KC2O2 in C2/m / PBEsol / density: 1.944 g/cm³ / mean distance to the nearest neighbour: 1.544 Å / lattice constant a: 12.62 Å / lattice constant b: 6.754 Å / lattice constant c: 3.878 Å / β of the conventional cell: 100.5 °